Compound & Space group & Theory & Remark & Result & experiment \\
\hline
zincite (zinc monoxide) & - & r2SCAN+rVV10 & the highest polar mode's & TO phonon at Γ 406 cm⁻¹ & zone-centre TO phonon = 12.4 THz (single crystal, 298 K) \\
tetragonal neodymium orthovanadate & - & GGA-PBEsol & the highest polar mode's & TO phonon at Γ 806 cm⁻¹ & - \\
alpha-germanium & - & OFR2 & - & TO phonon at Γ 295 cm⁻¹; LO phonon at Γ 295 cm⁻¹ & zone-centre TO phonon = 300.7 cm⁻¹ (TO and LO equal, Raman), zone-centre LO phonon = 9.02 THz (diamond) \\
cubic boron nitride & - & vdW-DF2 & - & TO phonon at Γ 978 cm⁻¹ & zone-centre TO phonon = 1055 cm⁻¹ (cubic, polycrystal, Raman scattering) \\
CsCl-type caesium bromide & - & AM05 & - & TO phonon at Γ 55.3 cm⁻¹ & zone-centre TO phonon = 73.26 cm⁻¹ (300 K) \\
YLF (lithium yttrium tetrafluoride) & - & r²SCAN & the highest polar mode's & TO phonon at Γ 450 cm⁻¹ & - \\
B1 calcium monoselenide & - & r²SCAN & - & TO phonon at Γ 179 cm⁻¹ & zone-centre TO phonon = 168 cm⁻¹ \\
zinc aluminate spinel & - & r²SCAN & the highest polar mode's & TO phonon at Γ 661 cm⁻¹ & - \\
LiNiPO4 (lithium nickel phosphate) & Pnma & r2SCAN+D3 & the highest polar mode's & TO phonon at Γ 1139 cm⁻¹ & - \\
K2CrO4 & Pnma & HSE06+D3 & the highest polar mode's & TO phonon at Γ 1012 cm⁻¹ & - \\
spinel zinc gallium oxide & Fd-3m & GGA-PBEsol & the highest polar mode's & TO phonon at Γ 542 cm⁻¹ & - \\
rocksalt sodium bromide & - & revTPSS & - & TO phonon at Γ 133 cm⁻¹ & zone-centre TO phonon = 133 cm⁻¹ (300 K, absorption spectra) \\